Calculated properties

With DFT-r2SCAN, we obtain for N substituting for O (site 6 of 8) in MgCd2ZnO4 (space group Cm) (6.25% N) a lattice constant a of 12.52 Å, a lattice constant b of 3.417 Å, a lattice constant c of 11.94 Å, a mean distance from the doped site to its 4 nearest neighbours of 2.085 Å and a change in volume per atom of 0.348 %. Calculations on the (010) surface of RbH2OF (space group Pnma) (6.2 Å film) with BLYP yield an electron affinity of 1.37 eV.